First-principles data

[HSE06] CuCd₂GaTe₄ (I-42m): magnetization M = 0.0 μB/atom
[r2SCAN+rVV10] cesium dititanate (Cs₂Ti₂O₅) (C2/m): magnetization M = 0.0 μB/atom
[r2SCAN+rVV10] LiPH2 (P-421m): magnetization M = 0.0 μB/atom
[HSE06] RbZnSb (P6₃/mmc): magnetization M = 0.0 μB/atom
[r2SCAN] RbZn₄AsP₂ (R-3m): magnetization M = 0.0 μB/atom
[r2SCAN+rVV10] SiSeS (Pna2₁): magnetization M = 0.0 μB/atom
[r2SCAN+rVV10] Nb₂Pd (Fmmm): magnetization M = 0.0 μB/atom
[r2SCAN+rVV10] Na2BeF4 (R-3): magnetization M = 0.0 μB/atom
[r2SCAN+rVV10] NbVO2(PO4)2 (P4/n): magnetization M = 0.0 μB/atom
[r2SCAN+rVV10] CdI2-type zirconium diselenide: magnetization M = 0.0 μB/atom
[vdW-DF-cx] ErTeI (Pmmn) (remark: 4f moments left out): magnetization M = 0.0 μB/atom
[r2SCAN] lanthanum fluoride (LaF₃) (P6₃cm): magnetization M = 0.0 μB/atom